Simulation summary

We ran PBEsol on Ir2NiPt (No. 47) and found that its DOS near E_F (about ±0.2 eV) is 1.283 states/eV per atom and its Fermi-surface average of v_F is 3.010 10⁵ m/s.